Simulation summary

Calculations on interfacial N at coincident Cu(111)/Ru(0001) (one solute atom per 0.72 nm², with Ru strained -2.7% and -2.7% to fit a 13:12 surface-cell match at 16.1° rotation) with r2SCAN (remark: this method missed its lab check; an idealized interface, with no sites tried inside the Ru; the conductor would break within itself first) yield a Δ(2γ_int) per solute atom in the Rice-Wang model, solute on the Cu fracture surface (negative = embrittling) of 1.05 eV and a change in work of separation per unit area (solute on the Cu fracture surface) of 0.23 J/m2. Calculations on sigma-9 (114)[11̄0] symmetric tilt grain boundary in bcc Mo containing Ni (area per solute atom of 0.84 nm²) with RPBE (remark: only its sign in r2SCAN was checked against measurements) yield an effect of solute on work of separation, per solute atom, Rice-Wang (positive = cohesion-enhancing, negative = embrittling), ground-state solute site on either fracture surface of -0.15 eV. With RPBE, we obtain for interstitial O at the Σ5 (210)[001] symmetric tilt grain boundary in CsCl-type RuAl (one solute atom per 1.19 nm²) (remark: not checked against measurements) an effect of solute on work of separation, per solute atom, Rice-Wang (positive = cohesion-enhancing, negative = embrittling), ground-state solute site on either fracture surface of -1.88 eV. With RPBE, we obtain for S at the Cu(111)/TiN(111) coincidence interface with Ti-terminated TiN (1 solute per 0.66 nm², 4:3 surface unit cell match, twist angle 30°, TiN strain -2.4% and -2.4%) (remark: the same calculation in r2SCAN missed its lab check; an idealized interface, with no sites tried inside the TiN; the conductor would break within itself first) a Δ(2γ_int) per solute atom in the Rice-Wang model, solute on the Cu fracture surface (negative = embrittling) of -0.85 eV. With r2SCAN, we obtain for Ni at the fcc Cu Σ9 (221)[11̄0] symmetric tilt GB (area per solute atom of 0.77 nm²) (remark: only its sign was checked against measurements) an effect of solute on work of separation, per solute atom, Rice-Wang (positive = cohesion-enhancing, negative = embrittling), ground-state solute site on either fracture surface of 0.03 eV and an areal change in separation energy caused by the solute, for the most favorable site on either fracture surface of 0.01 J/m2. With RPBE, we obtain for interfacial S at coincident Rh(111)/Ti(0001) (one solute atom per 1.00 nm², with Ti strained 1.6% and 1.6% to fit a 16:13 surface-cell match at 13.9° rotation) (remark: the same calculation in r2SCAN missed its lab check; an idealized interface, with no sites tried inside the Ti; a lower, rearranged form isn't counted; the conductor would break within itself first) a Δ(2γ_int) per solute atom in the Rice-Wang model, solute on the Rh fracture surface (negative = embrittling) of -2.23 eV. With PBEsol, we obtain for Co substituting for Mo at the (112)[1-10] symmetric tilt grain boundary in C11b MoSi2 (one solute atom per 0.82 nm²) (remark: not checked against measurements) an effect of solute on work of separation, per solute atom, Rice-Wang (positive = cohesion-enhancing, negative = embrittling), ground-state solute site on either fracture surface of -1.46 eV. With r2SCAN, we obtain for interstitial carbon at the (011) twin boundary in C54 TiSi₂ (area per solute 1.13 nm², axis convention a < b < c) (remark: not checked against measurements; the fracture surfaces are metastable) an effect of solute on work of separation, per solute atom, Rice-Wang (positive = cohesion-enhancing, negative = embrittling), ground-state solute site on either fracture surface of -1.99 eV, an areal change in separation energy caused by the solute, for the most favorable site on either fracture surface of -0.28 J/m2 and a fracture-surface segregation energy, lowest over the sites of both surfaces, relative to interstitial solute in bulk TiSi₂ (negative = attractive) of -2.13 eV. Calculations on S substituting for Ni at the coincidence interface of Si-terminated NiSi2(111) with Ti-terminated TiN(111) (one solute atom per 0.88 nm², matched at 7:12 surface cells, rotated by 10.9°, TiN strained by -2.8% and -2.8%) with RPBE (remark: the same calculation in r2SCAN missed its lab check; an idealized interface, with no sites tried inside the TiN; the conductor would break within itself first) yield a Rice-Wang change in cleavage work per impurity atom (negative when embrittling), impurity left on the NiSi₂ side of the cleaved interface of -0.89 eV. Calculations on Al segregant at the Ta-terminated Cu(111)/WC-type TaN(0001) coincidence interface (1 solute per 0.66 nm², 4:3 surface unit cell match, twist angle 30°, TaN strain -0.6% and -0.6%) with RPBE (remark: the same calculation in r2SCAN missed its lab check; an idealized interface, with no sites tried inside the TaN; the conductor would break within itself first) yield a Δ(2γ_int) per solute atom in the Rice-Wang model, solute on the Cu fracture surface (negative = embrittling) of 0.16 eV. With r2SCAN, we obtain for Sb substituting for Si at the coincidence interface of B20 CoSi(001) with O-terminated α-quartz SiO2(0001) (one solute atom per 1.54 nm², matched at 8:7 surface cells, rotated by 0°, SiO2 strained by 2.9% and 1.8%) (remark: this method missed its lab check; an idealized interface, with no sites tried inside the SiO2; the partner has distorted; the host has moments that may be an artifact; the interface was relaxed in a higher electronic state; the conductor would break within itself first; the fracture surfaces are metastable; the bare oxygen-rich face may have a lower form) a Rice-Wang change in cleavage work per impurity atom (negative when embrittling), impurity left on the CoSi side of the cleaved interface of -1.52 eV and a ΔW_sep (solute on the CoSi fracture surface) of -0.16 J/m2. Calculations on Ta_Ni at the Σ5 (310)[001] STGB of CsCl-type NiAl (area per solute atom of 0.78 nm²) with PBEsol (remark: not checked against measurements) yield a Rice-Wang change in work of separation per solute atom, solute left in its as-cleaved position (negative if embrittling) of 1.29 eV. With PBEsol, we obtain for Mg at the coincidence interface of Cu(111) with Ti(0001) (one solute atom per 0.66 nm², matched at 4:3 surface cells, rotated by 30°, Ti strained by -0.6% and -0.6%) (remark: the same calculation in r2SCAN missed its lab check; an idealized interface, with no sites tried inside the Ti; the conductor would break within itself first) a Δ(2γ_int) per solute atom in the Rice-Wang model, solute on the Ti fracture surface (negative = embrittling) of -0.41 eV. With r2SCAN, we obtain for C substituting for Si at the coincidence interface of B20 CoSi(001) with Ti-terminated TiN(111) (one solute atom per 1.15 nm², matched at 6:15 surface cells, rotated by 0°, TiN strained by 1.5% and -2.4%) (remark: this method missed its lab check; an idealized interface, with no sites tried inside the TiN; may not be fully relaxed; the host has moments that may be an artifact; the interface was relaxed in a higher electronic state; the conductor would break within itself first) a Rice-Wang change in cleavage work per impurity atom (negative when embrittling), impurity left on the TiN side of the cleaved interface of 0.53 eV and a ΔW_sep (solute on the TiN fracture surface) of 0.07 J/m2. Calculations on interstitial H at the metastable form of the coincidence interface of NiAl(110) with N-terminated wurtzite AlN(000-1) (1 solute per 0.93 nm², 8:11 surface unit cell match, twist angle 12.4°, AlN strain 3.7% and -2.7%) with PBEsol (remark: the same calculation in r2SCAN missed its lab check; an idealized interface, with no sites tried inside the AlN; the clean interface may be only metastable; the conductor would break within itself first; the fracture surfaces are metastable; includes a transfer of charge that parted faces wouldn't have) yield a Rice-Wang change in cleavage work per impurity atom (negative when embrittling), impurity left on the AlN side of the cleaved interface of -2.46 eV. With r2SCAN, we obtain for interstitial nitrogen at the coincidence boundary between NiAl(110) and the O-terminated (0001) surface of α-quartz SiO₂ (1 solute per 1.74 nm², 15:8 surface unit cell match, twist angle 30°, SiO₂ strain 2.9% and 0.8%) (remark: this method missed its lab check; an idealized interface, with no sites tried inside the SiO2; the partner has distorted; the fracture surfaces are metastable; the conductor would break within itself first; the bare oxygen-rich face may have a lower form) a Rice-Wang change in cleavage work per impurity atom (negative when embrittling), impurity left on the NiAl side of the cleaved interface of -0.36 eV and a ΔW_sep (solute on the NiAl fracture surface) of -0.03 J/m2. With r2SCAN, we obtain for S at the hcp Ru Σ7 (213̄0)[0001] symmetric tilt GB (area per solute atom of 0.61 nm²) (remark: only its sign was checked against measurements; the host has moments that may be an artifact) a Rice-Wang change in work of separation per solute atom, solute left in its as-cleaved position (negative if embrittling) of -2.37 eV and a change in work of separation per unit area (solute left in its as-cleaved position) of -0.62 J/m2. Calculations on Ni at the coincidence interface of Rh(111) with Ti-terminated TiN(111) (one solute atom per 1.00 nm², matched at 16:13 surface cells, rotated by 13.9°, TiN strained by -0.4% and -0.4%) with r2SCAN (remark: this method missed its lab check; an idealized interface, with no sites tried inside the TiN; the conductor would break within itself first) yield a Rice-Wang change in cleavage work per impurity atom (negative when embrittling), impurity left on the TiN side of the cleaved interface of 0.19 eV and a ΔW_sep (solute on the TiN fracture surface) of 0.03 J/m2. Calculations on Si at the Cu(111)/bilayer graphene coincidence interface (a single solute atom per 0.66 nm², 12:13 in-plane cell ratio, misoriented by 16.1°, graphene strained -1.5%/-1.5%) with r²SCAN+rVV10 (remark: the same calculation in r2SCAN missed its lab check; an idealized interface, with no sites tried inside the graphene) yield a change in work of separation per solute atom (Rice-Wang model, solute left on the graphene surface, negative for embrittlement) of 5.07 eV and a change in the work of separation per area (solute on the graphene fracture surface) of 1.23 J/m². Calculations on O segregant at the Σ11 (113)[11̄0] STGB in fcc Al (area per solute atom of 0.93 nm²) with RPBE (remark: only its sign in r2SCAN was checked against measurements) yield a Rice-Wang change in work of separation per solute atom, solute left in its as-cleaved position (negative if embrittling) of -0.50 eV. With RPBE, we obtain for Ta segregant at the N-terminated Mo(110)/WC-type TaN(0001) coincidence interface (1 solute per 1.05 nm², 15:14 surface unit cell match, twist angle 0.4°, TaN strain 1.4% and -0.7%) (remark: the same calculation in r2SCAN missed its lab check; an idealized interface, with no sites tried inside the TaN; the fracture surfaces are metastable) a Δ(2γ_int) per solute atom in the Rice-Wang model, solute on the Mo fracture surface (negative = embrittling) of 0.47 eV. With PBEsol, we obtain for scandium at the Σ5 (210)[001] symmetric tilt grain boundary in fcc iridium (area per solute atom of 0.83 nm²) (remark: only its sign in r2SCAN was checked against measurements; the fracture surfaces are metastable) an effect of solute on work of separation, per solute atom, Rice-Wang (positive = cohesion-enhancing, negative = embrittling), ground-state solute site on either fracture surface of -0.79 eV. With RPBE+D4, we obtain for O at the coherent interface of Cu(111) with two sheets of h-BN (one solute atom per 0.66 nm², matched at 1:1 surface cells, rotated by 0°, BN strained by 0.7% and 0.7%) (remark: the same calculation in r2SCAN missed its lab check; an idealized interface, with no sites tried inside the BN; includes a transfer of charge that parted faces wouldn't have) a Rice-Wang change in cleavage work per impurity atom (negative when embrittling), impurity left on the BN side of the cleaved interface of 2.91 eV. With r2SCAN, we obtain for P in place of Al at the RuAl(110) / 3C-SiC(111) (Si-terminated) coincidence interface (1 solute per 1.64 nm², 13:20 surface unit cell match, twist angle 16.1°, SiC strain 0.8% and -1.3%) (remark: this method missed its lab check; an idealized interface, with no sites tried inside the SiC; the host has moments that may be an artifact; includes a transfer of charge that parted faces wouldn't have) a Rice-Wang change in cleavage work per impurity atom (negative when embrittling), impurity left on the SiC side of the cleaved interface of 1.78 eV and a ΔW_sep (solute on the SiC fracture surface) of 0.17 J/m2. With RPBE, we obtain for Si_Al at the metastable Σ5 (310)[001] STGB in θ-CuAl₂ (area per solute atom of 0.91 nm²) (remark: not checked against measurements) an effect of solute on work of separation, per solute atom, Rice-Wang (positive = cohesion-enhancing, negative = embrittling), ground-state solute site on either fracture surface of -0.16 eV. Calculations on ruthenium segregated at the Mo(001)∥TiN(001) coincidence interface (1 solute per 0.79 nm², 8:9 surface unit cell match, twist angle 45°, TiN strain -0.7% and -0.7%) with r2SCAN (remark: this method missed its lab check; an idealized interface, with no sites tried inside the TiN) yield a Δ(2γ_int) per solute atom in the Rice-Wang model, solute on the Mo fracture surface (negative = embrittling) of 0.99 eV and a change in work of separation per unit area (solute on the Mo fracture surface) of 0.20 J/m2. Calculations on the O interstitial at the coincidence interface between tetragonal WSi₂(110) and Ta-terminated TaN(0001) (WC structure) (1 solute per 0.71 nm², 4:9 surface unit cell match, twist angle 0.2°, TaN strain 3.1% and 2.3%) with RPBE (remark: the same calculation in r2SCAN missed its lab check; an idealized interface, with no sites tried inside the TaN; the conductor would break within itself first) yield a Rice-Wang change in cleavage work per impurity atom (negative when embrittling), impurity left on the WSi₂ side of the cleaved interface of -0.75 eV. With RPBE, we obtain for interstitial N at the coincidence interface of tetragonal MoSi2(110) with N-terminated wurtzite AlN(000-1) (one solute atom per 0.71 nm², matched at 4:9 surface cells, rotated by 0.1°, AlN strained by -2.8% and -3.1%) (remark: the same calculation in r2SCAN missed its lab check; an idealized interface, with no sites tried inside the AlN; the conductor would break within itself first; the fracture surfaces are metastable; includes a transfer of charge that parted faces wouldn't have) a Rice-Wang change in cleavage work per impurity atom (negative when embrittling), impurity left on the AlN side of the cleaved interface of -0.45 eV. Calculations on S substituting for Co at the coincidence interface of Si-terminated CoSi2(111) with β-Si3N4(0001) (1 solute per 0.49 nm², 4:1 surface unit cell match, twist angle 0°, Si₃N₄ strain -1.2% and -1.2%) with PBEsol (remark: the same calculation in r2SCAN missed its lab check; an idealized interface, with no sites tried inside the Si3N4; the fracture surfaces are metastable) yield a Rice-Wang change in cleavage work per impurity atom (negative when embrittling), impurity left on the CoSi₂ side of the cleaved interface of -0.91 eV. With PBEsol, we obtain for Al-site Cl at the commensurate IrAl(110)/TaN(0001) heterointerface, with TaN in the WC structure type and Ta-terminated (1 solute per 1.14 nm², 9:16 surface unit cell match, twist angle 5.9°, TaN strain -0.4% and -4.2%) (remark: the same calculation in r2SCAN missed its lab check; an idealized interface, with no sites tried inside the TaN; the conductor would break within itself first) a Rice-Wang change in cleavage work per impurity atom (negative when embrittling), impurity left on the TaN side of the cleaved interface of -2.90 eV. With r2SCAN, we obtain for Ti-for-Si substitution at the (011) twin interface in MnP-type NiSi (area per solute atom of 0.66 nm²) (remark: not checked against measurements) a Rice-Wang change in work of separation per solute atom, solute left in its as-cleaved position (negative if embrittling) of -0.04 eV, a change in work of separation per unit area (solute left in its as-cleaved position) of -0.01 J/m2 and an E(solute at its as-cleaved free-surface site) − E(solute substituted in bulk NiSi) of 0.01 eV. Calculations on Sn at the coincidence interface of Al(111) with Al2-terminated α-Al2O3(0001) (1 solute per 0.83 nm², 3:1 surface unit cell match, twist angle 30°, Al₂O₃ strain 2.8% and 2.8%) with r2SCAN (remark: this method missed its lab check; an idealized interface, with no sites tried inside the Al2O3; the interface's composition is only metastable; the fracture surfaces are metastable; the host has moments that may be an artifact; the conductor would break within itself first) yield a Δ(2γ_int) per solute atom in the Rice-Wang model, solute on the Al fracture surface (negative = embrittling) of -0.75 eV and a change in work of separation per unit area (solute on the Al fracture surface) of -0.14 J/m2.